Formula & System & Theory & Remark & Energy of the oxygen vacancy filling reaction with half a molecule of Cl$_2$ (defect charge 0 unfilled and +1 filled, Fermi level at the conduction band minimum, negative if favoured) [eV] & Energy of the oxygen vacancy filling reaction with half a molecule of Cl$_2$ (defect charge +2 unfilled and +1 filled, Fermi level at the conduction band minimum, negative if favoured) [eV] \\
\hline
O-site Cl dopant in low-density a-InGaZnO$_4$ (5.24 g/cc) & at the oxygen site bound to gallium at 1.86 and 1.90 Å and to zinc at 2.03 and 2.27 Å prior to defect formation & HSE06 (relaxed in HSE06) & a learned potential made the glass; not checked against measurements; one site in one model & -1.97 & -1.65 \\